{"compound": "NaSnBr3", "space_group": "Cmc21", "method": "r²SCAN+rVV10", "maximum first-shell Sn–neighbour separation r_max [Å]": 3.285}
{"compound": "SnGe4Si", "space_group": "Imm2", "system": "at 3 GPa", "method": "DFT-HSE06", "maximum first-shell Sn–neighbour separation r_max [Å]": 2.570, "dilatation ΔV/V [%]": -3.880}
{"compound": "orthorhombic O₄SnW", "space_group": "#52", "method": "DFT-HSE06", "maximum first-shell Sn–neighbour separation r_max [Å]": 2.380}
{"compound": "monoclinic O₂SSeSnSr₂", "space_group": "#8", "system": "+1% biaxial strain in the (100) plane", "method": "DFT-r2SCAN", "maximum first-shell Sn–neighbour separation r_max [Å]": 1.983, "(100) out-of-plane strain [%]": -0.663}
{"compound": "CdPtSn2O6", "space_group": "Cmmm", "system": "at 6 GPa", "method": "DFT-r2SCAN", "maximum first-shell Sn–neighbour separation r_max [Å]": 2.066, "dilatation ΔV/V [%]": -3.069}